Simulation summary

When Mn<sub>2</sub>FePb intermetallic (F-43m) is calculated with LDA (remark: not the ground state), the magnetization M is 2.19 μB/atom.
When radium strontium oxide (Ra<sub>4</sub>SrO<sub>5</sub>) (I4/m) is calculated with PET-MAD-S 1.6 (machine-learned potential) (remark: without LO-TO splitting), the highest optical phonon frequency at Γ is 288 cm^-1.
When MgAgAs-type TiPtGe is calculated with SCAN, the mean atomic volume is 17.1 Å^3/atom.
When linzhiite (FeSi<sub>2</sub>) (+2% [001] uniaxial strain) is calculated with LDA, the lowest zone-center optical phonon frequency (negative if imaginary) is 230.6 cm^-1.
When Ba2Au2Zn (Immm) (on the lattice of Ba2Rh2Zn) is calculated with r²SCAN, the avg. NN distance r<sub>NN</sub> is 2.863 Å and the average of the 2 shortest interatomic distances from the Au site is 2.622 Å.
When gallium indium arsenide (GaIn<sub>3</sub>As<sub>4</sub>) (P-3m1) (under +4.5% shear between [1-100] and [0001]) is calculated with CHGNet 0.3.0 (machine-learned potential), the total energy per atom referenced to zero strain is -5.800 meV/atom and the τ is -0.415 GPa.
We ran CHGNet 0.3.0 (machine-learned potential) on NbRh (P4/mmm) (+2.4% shear strain between [100] and [001]) and found that its total energy per atom referenced to zero strain is 1.257 meV/atom and its τ is 1.098 GPa.
We ran PBEsol on PbCd<sub>2</sub>SeTe<sub>2</sub> (Cm) (ε = +1.5% along [010], all other strain components zero) (remark: without LO-TO splitting) and found that its highest optical phonon frequency at Γ is 176 cm^-1.